DFT results

formula, case, theory, remark, result
wurtzite Al0.67Sc0.33N doped with 8.33% Ga on the cation sites, "(0001) film at +3% biaxial strain, one quasi-random Al28Sc16Ga4N48 cell, lowest unconstrained path found for polarization reversal in 48 formula units", r2SCAN+rVV10, not checked against measurements, switching barrier 46.1 meV per formula unit
Rh_W substitutional defect in amorphous W39Si23N38, mean over sites, DFT-r2SCAN, not checked against measurements; a learned potential made the glass; only 2 sites gave a value; sites were chosen for an easy hop of the host's atom, binding energy to a neighbouring W vacancy (positive if they attract) 0.10 eV; activation energy of the vacancy hop relative to W's own (barrier difference less binding) -0.23 eV
the reaction SiI3N(CH3)2* → N(CH3)2* + SiI3* on Si-terminated ZrSi2(021) (axes c < a < b), -, optB88-vdW//rev-vdW-DF2, "the same calculation in rev-vdW-DF2 missed its lab check; the path may rise further; only an estimate, as no saddle converged", activation barrier from the adsorbed reactant 0.01 eV; energy of the transition state relative to the gas-phase reactant -1.13 eV
gaseous Re(OH)2, name: dihydroxorhenium, ωB97M-V//ωB97X-D3(BJ), not checked against measurements; a ground state's spin is unsure, adiabatic ionization energy 7.64 eV; vertical electron affinity 0.48 eV
amorphous In-Ga-Zn oxide (In:Ga:Zn = 1:3:2), "O atom (bonded to 2 Ga and 1 Zn; 3.87 Å from the defect) at interstitial H (charge +1; as a hydroxyl; nearest metals Zn at 2.2 Å, Zn at 2.4 Å, Ga at 2.4 Å, Zn at 2.5 Å and Zn at 2.5 Å)", LAK on r2SCAN geometries, such values missed their lab check; a learned potential made the glass, quadrupole coupling C_Q of ¹⁷O 3.70 MHz
SiHCl2 + H2O abstraction channel of the gas-phase SiH2Cl2 + OH reaction, -, r2SCAN-D4 on a saddle from the learned potential OrbMol-v2, not checked against measurements; DFT didn't confirm this saddle, transition-state electronic energy relative to the separated reactants (doublet path) -15.2 kJ/mol
extra O atom at an interstitial site in a stack of monoclinic HfO2(001) between TiN(111) electrodes, "7.2 Å from the electrode's outer plane at interface 1, in the monoclinic HfO2, 6.3×10¹³ per cm²", DFT-HSE06, one site in one model; the defect moves or rebonds away from this site, "number of Bader electrons that the electrode gains from the defect -0.41; length of the O atom's shortest bond, to Hf 2.06 Å; Bader charge of the O atom -1.37 e"
amorphous Ti35Al15N50 with an Ti vacancy, mean over sites, DFT-r2SCAN, not checked against measurements; a learned potential made the glass; sites were chosen for an easy hop of the host's atom, barrier for a neighbouring Ti atom to hop in 0.61 eV
second saddle point along the reaction path for Ge–O bond rupture by NH3 in water-solvated Ge(OH)3-OGe(OH)3 (cluster model for GeO2), "3 further explicit waters, etchant at 1 mol/L, associative path; at this point: Ge-O forms", ωB97M-V/SMD//B3LYP-D4, -, Ge-O Wiberg bond order (bond to the leaving group) 0.64; intrinsic atomic orbital charge on the central Ge 1.70 e; intrinsic atomic orbital charge on the leaving O -0.95 e; Ge-O Wiberg bond order (forming bond) 0.07
the aqueous oxidation of the Si-H bond of Si(OSiH3)3-H (a cluster model of silicon's native oxide) by HO2⁻, "3 further explicit waters, etchant at 1 mol/L, multistep oxidation", PBE0-D3(BJ)/SMD//B3LYP-D4, this method missed its lab check; the change with temperature is unreliable, "log10 of the Eyring rate per bond in s⁻¹ (80 °C, 1 mol/L of etchant) 3.7"
non-crystalline Ga-Zn oxide of metal composition Ga:Zn = 1:1, "Zn atom (bonded to 4 O; 2.90 Å from the defect) at an O vacancy holding one H (charge -1; as H on metal; the missing O was bonded to 2 Ga and 2 Zn; nearest metals Ga at 1.5 Å, Ga at 1.6 Å, Zn at 1.9 Å, Zn at 2.4 Å and Zn at 2.9 Å)", HSE06 on r2SCAN geometries, "such values missed their lab check; a learned potential made the glass; metals trap two of the electrons, and in HSE06 such forms are almost never as stable as charge +1", quadrupole coupling C_Q of ⁶⁷Zn 23.2 MHz
interstitial oxygen in amorphous gallium zinc oxide (Ga:Zn = 5:1), "at a site where it rests at charge 0 as a peroxide ion, with O bonded to Ga at 1.90 Å, and O bonded to Ga at 1.92 Å, Ga at 2.01 Å", DFT-r2SCAN, "a learned potential made the glass; not checked against measurements, and a related check on crystals missed; one site in one model", transition level above valence band (0/-2) 0.70 eV